ZnIn2Se4 [P-42m] was studied in LDA (remark: doubtful: it includes the strain energy of another functional's geometry), where its formation energy equals -0.54 eV/atom.
Within TPSS, Au4Bi3Ge4Sb [P3m1] (remark: doubtful: it includes the strain energy of another functional's geometry) is found to have a formation energy of 0.08 eV/atom.
LuNbS4 [I41/a] was studied in GGA-PBEsol, where its formation energy equals -1.21 eV/atom.
Within PET-OMat-S (machine-learned potential), AgCdCuS4Sn [I-4] is found to have a formation energy of -0.38 eV/atom.
Within GGA-PBEsol, Al3TaTi2 [Pmmm] is found to have a formation energy of -0.36 eV/atom.
YZr3 [P-6m2] was studied in PET-OMat-S (machine-learned potential), where its formation energy equals 0.06 eV/atom.
Within r²SCAN, As2Hf [P4/nmm] is found to have a formation energy of -0.83 eV/atom.
Within LDA, VRhGa [I4mm] (remark: doubtful: it includes the strain energy of another functional's geometry) is found to have a formation energy of -0.44 eV/atom.
B2Co2Y [I4/mmm] was studied in r²SCAN, where its formation energy equals -0.55 eV/atom.
Within GGA-PBEsol, Ta3C2P [P63/mmc] is found to have a formation energy of -0.76 eV/atom.
Within GGA-PBEsol, IrRbSe2 [R3m] is found to have a formation energy of -0.61 eV/atom.
Within HSE, Co3Ru3TaW [P4mm] is found to have a formation energy of 0.13 eV/atom.